Calculated properties

Ni2Pd2Fe7Mn5 in No. 6, neutral Mn antisite on the Pd site (Mn_Pd) (next to 10 Fe and 2 Mn), 32-atom host supercell, chemical potentials taken from the elemental phases / PET-OMat-S (machine-learned potential) / formation energy -0.25 eV
Sn2InTe4 in No. 122 / PET-OMat-S (machine-learned potential) / formation energy from the elements -0.23 eV atom⁻¹
Co3Fe5 in No. 139, (100) facet, 5.9 Å thick / HSE / calculated band gap 0.00 eV
AuZr3C in No. 63, neutral Au antisite on the Zr site (Au_Zr) (14-fold site), periodic cell with 30 atoms / r2SCAN+SOC / mean density of states in a window of roughly ±0.4 eV centred on EF 0.638 states/eV per atom
RhSrKH6 in No. 216 / HSE / V/N 12.9 Å^3/atom
thenardite-type cadmium orthosilicate, (001) facet, 14.8 Å thick / HSE / conduction band minimum below the vacuum level 4.75 eV
quartz-type germanium oxide, (10-11) facet, 10.3 Å thick / HSE / IP 8.60 eV
Al6CoRh2Ru3 in No. 71 / GGA-PBEsol / calculated band gap 0.00 eV
Hg2Sb2O7 (mercury pyroantimonate) in No. 227, neutral O vacancy (V_O) (4-fold site), periodic cell with 44 atoms / HSE / calculated widest DOS gap near the Fermi level EF 1.878 eV / calculated gap between the highest occupied and lowest unoccupied levels 1.878 eV
Sn2CdMg3O6 in No. 6, neutral Mg self-interstitial (Mg_i), 24-atom host supercell, chemical potentials taken from the elemental phases / MS1 (remark: doubtful: it includes the strain energy of another functional's geometry) / formation energy -0.99 eV
Fe3Te8 in No. 148, vanadium-for-Fe substitution, 1/9 substitution / GGA-PBEsol / mean density of states in a window of roughly ±0.4 eV centred on EF 0.732 states/eV per atom / spin polarization near the Fermi level -19.85 % / net magnetic moment of the simulation cell (spin only) 5.959 μ_B / maximum atom-resolved spin moment 1.711 μ_B
RhIr2Fe in No. 139 / GGA-PBEsol / mean density of states in a window of roughly ±0.2 eV centred on EF 1.044 states/eV per atom / Fermi velocity averaged over the Fermi surface 3.769 10⁵ m/s / spin polarization near the Fermi level 6.86 % / isotropic shear modulus μ (Hill approximation) 170.4 GPa / Young's modulus (Voigt–Reuss–Hill average) 428.9 GPa / C11 462.6 GPa
YRhPt2 in P4/mmm, neutral Y vacancy, 32-atom cell, from the pure elements / r²SCAN / formation energy 5.29 eV
FeMnMg6O8 in No. 123 / r2SCAN+rVV10 (remark: doubtful: the run may have ended in a false, metastable or unconverged electronic or spin state) / mean density of states in a window of roughly ±0.4 eV centred on EF 0.164 states/eV per atom
V4NiGa in Cmmm / LDA (remark: doubtful: it includes the strain energy of another functional's geometry) / formation energy from the elements -0.22 eV atom⁻¹
SrAg2GeSi in I4mm / GGA-PBEsol / C33 137.4 GPa / C44 49.65 GPa / Poisson's ratio (Voigt–Reuss–Hill average) 0.270 / longitudinal acoustic velocity (polycrystalline average) 4.510 km/s / transverse elastic wave velocity in the polycrystal 2.533 km/s / Debye temperature (elastic) 308.4 K
ZnCu2Zr in No. 225, neutral Zr antisite on the Zn site (Zr_Zn), periodic cell with 32 atoms / r²SCAN / mean density of states in a window of roughly ±0.4 eV centred on EF 0.476 states/eV per atom
BaIrRhB2 in I-4m2, neutral Ir interstitial, 25-atom cell, from the pure elements / HSE (remark: doubtful: it includes the strain energy of another functional's geometry) / formation energy -0.01 eV
α-UO3 in P-3m1, (10-10) surface, 19.5 Å film / r2SCAN+D3(BJ) / IP 7.62 eV
AlBAs2 in No. 160, (11-20) facet, 5.5 Å thick / r2SCAN+D3(BJ) / surface energy per unit area 0.92 J m⁻²
MgBa2AsSb in No. 36 / r²SCAN / calculated min. direct gap 1.467 eV
Au4HfMg3 in No. 123, Cd-for-Mg substitution (Cd_Mg) (site 1 of 2), 1/12 substitution / r2SCAN+rVV10 / mean density of states in a window of roughly ±0.4 eV centred on EF 0.432 states/eV per atom
SnGeC4Si2 in No. 82 / GGA-PBEsol / incompressibility 190 GPa
In3TiMg2S8 in No. 166, Bi-for-Mg substitution (Bi_Mg), 1/4 substitution / r²SCAN / mean density of states in a window of roughly ±0.4 eV centred on EF 0.214 states/eV per atom / spin polarization near the Fermi level 61.60 % / net magnetic moment of the simulation cell (spin only) 2.82 μ_B / maximum atom-resolved spin moment 0.977 μ_B